Calculated properties

1. reaction CH3C(CH2)CHC(CH2)(CH3)O* → dmpd* + O* on Ru(10-15), dmpd: 2,4-dimethylpentadienyl: harmonic transition-state theory on optB88-vdW//rev-vdW-DF2 (remark: the same calculation in rev-vdW-DF2 missed its lab check on barriers) 200 °C forward rate constant, log10(k/s⁻¹) 7.9, 300 °C forward rate constant, log10(k/s⁻¹) 8.9, 400 °C forward rate constant, log10(k/s⁻¹) 9.6, log10 of the backward rate constant in site⁻¹ s⁻¹ at 300 °C and unit coverages -7.7
2. BH2F(ads) → BHF(ads) + H(ads) on the Mo(321) surface: harmonic transition-state theory on rev-vdW-DF2 (remark: this method missed its lab check on barriers) 200 °C forward rate constant, log10(k/s⁻¹) 13.0, 300 °C forward rate constant, log10(k/s⁻¹) 13.1, 400 °C forward rate constant, log10(k/s⁻¹) 13.1, log10 of the backward rate constant in site⁻¹ s⁻¹ at 300 °C and unit coverages 7.7, log10 of the reactive sticking coefficient at 300 °C 0.0